DFT results

Q: What does r²SCAN+SOC give for a neutral vacancy on the antimony sublattice (4-fold site) in CePdSb2 (space group P4/nmm) (supercell of 32 atoms) (remark: doubtful: the average over energy may be far from the value at the Fermi level itself, and can even change the other way)?
A: The electronic DOS in a window of about ±0.4 eV centered on the Fermi energy is 1.786 states/eV per atom.